Calculated properties

At the transition-state theory on ωB97M-V//r²SCAN+rVV10 level, the reaction Ru(tmm)(CO)3 → Ru(tmm)(CO)2* + CO (Ru(tmm)(CO)3 = tricarbonyl(trimethylenemethane)ruthenium) at a full inhibitor layer of CF3COOH (bound by CF3COOH + OH* → C2O2F3* + H2O; 3.4 per nm²) on a-SiO$_2$ with an OH site density of 4.1 sites/nm² (A = 1.45 nm², P = 10 Pa) (remark: not checked against measurements; an unconfirmed saddle; one patch of a glass that a learned potential made; the slab has a lower form; with estimated vibrations) shows a log10(k/s⁻¹) from the adsorbed state at 250 °C of -6.8. According to HSE06 on r²SCAN geometries, an O atom (neighbours Zn at 1.83 Å (which has 3 O), Zn at 2.00 Å (4 O), Zn at 2.01 Å (4 O), Zn at 2.18 Å (4 O); 2.49 Å from the defect) at an O vacancy (charge +1; the missing O was bonded to 4 Zn; nearest metals Zn at 2.0 Å, Zn at 2.0 Å, Zn at 2.1 Å, Zn at 2.2 Å and Zn at 2.8 Å) in amorphous gallium zinc oxide with an atomic Ga:Zn ratio of 1:5 (remark: not checked against measurements; a learned potential made the glass; it may ionize in a larger cell; this form is never the stable one in HSE06) has a ¹⁷O isotropic hfcc of -54.8 MHz, a principal ¹⁷O HFCC (smallest in magnitude) of -48.8 MHz, an intermediate-magnitude principal value of the ¹⁷O hyperfine tensor of -49.1 MHz and a ¹⁷O hyperfine principal value (largest in magnitude) of -66.5 MHz.